crystal, space group, case, method, remark, result
single adatom of Ru on Cu(111) with one quarter of its top-layer sites taken by Zr, -, -, transition-state theory on RPBE with r2SCAN+rVV10's prefactor, "not checked against measurements; the adatom is metastable, as it's lower once it enters or rearranges the surface; the added element's arrangement is assumed; the prefactor is assumed, and may be tenfold off", exchange rate per path with a surface atom at 25 °C 30000 s⁻¹; exchange rate per path with a surface atom at 100 °C 1.1e+06 s⁻¹; exchange rate per path with a surface atom at 250 °C 7e+07 s⁻¹; exchange rate per path with a surface atom at 400 °C 6.9e+08 s⁻¹
monoclinic ZrO2, P21/c, "vacancy of O, charge -1, spin 1/2, on the O site with 4 Zr at a mean 2.21 Å, about C1 symmetry, nucleus: Zr with 6 O at 2.03 to 2.32 Å, 3.31 Å from the atom with the most spin", PBEsol on HSE06 geometries, "hardly checked against measurements for such a metal; much of the isotropic part may be the PAW potential's error; the isotropic part is numerically unsure by about 3 MHz; the orbital term is left out, and may be large; the isotropic part lacks core polarization", isotropic component of the ⁹¹Zr hyperfine tensor 7.02 MHz
wurtzite-type GaN with indium substituted on 33.3% of the cation sites, -, "film orientation (0001), biaxial strain -1%, one Ga32In16N48 SQS, switching path: uniform, via layered hexagonal", r²SCAN, not checked against measurements, "energy barrier to polarisation reversal, ΔE_b 552.0 meV per formula unit; energy difference between the reversed and initial states at fixed dopant positions 0.2 meV per formula unit; spontaneous polarisation along c, taken as half the switched charge 127.4 μC/cm2"
4H-silicon carbide, P63mc, "hydrogen–chlorine complex (H_i–Cl_C), 4H polytype, charge -1, spin 1/2, on the hexagonal site of C, about C1 symmetry, nucleus: C with 4 Si at 1.88 to 1.91 Å, 4.4 Å from the atom with the most spin", HSE06, -, principal ¹³C hyperfine coupling constant of smallest magnitude 21.3 MHz; intermediate-magnitude principal value of the ¹³C hyperfine tensor 21.3 MHz; A(¹³C) principal value (largest in magnitude) 26.6 MHz; core polarisation term of the ¹³C isotropic HFCC -1.37 MHz
gaseous GeH2(OH)2, -, name: dihydroxygermane, ωB97X-D3(BJ), -, Hirshfeld charge on Ge 0.47 e; Hirshfeld net atomic charge of each hydrogen atom bonded only to the central germanium atom -0.05 e; Hirshfeld group charge of each hydroxido ligand -0.19 e
Al3Pd2, P-3m1, "cleavage along the (0001) plane, D513 structure, cut between atomic planes 1.50 Å apart, with Al outermost on both sides", r²SCAN, not checked against measurements, "relaxed cleavage energy (sum over both faces, 1×1 cell) 3.18 J m-2; unrelaxed cleavage energy (total for both faces) 3.33 J m-2; theoretical cohesive strength for rigid-block separation 21.4 GPa; displacement jump at peak traction 0.6 Å; unrelaxed work of separation per bond broken 0.64 eV"
monoclinic hafnium dioxide, P21/c, "sulfur incorporated on the oxygen sublattice (SO), charge state +2, at the O site coordinated by 3 Hf at 2.04–2.14 Å", r²SCAN, -, Bader charge on a single O atom at 2.9 Å from the defect centre -1.35 e; Bader charge on a single O atom at 3.0 Å from the defect centre -1.35 e; Bader charge on a single Hf atom at 3.2 Å from the defect centre 2.63 e; Bader charge on a single O atom at 3.3 Å from the defect centre -1.34 e; mean Bader charge on 2 O atoms at 3.4 Å from the defect centre -1.29 e; Bader charge on a single O atom at 3.8 Å from the defect centre -1.34 e
β-ZrF4(100) with one added ZrF4 unit, -, "reaction Zr* + 4 F* + Hhfac(g) → ZrF3(hfac)(g) + HF(g) at the added Zr atom (originally bonded to 6 F), 1.54 nm² supercell", RPBE//r2SCAN+rVV10, r2SCAN+rVV10 missed its lab check on which materials etch, overall reaction energy per removed atom 0.03 eV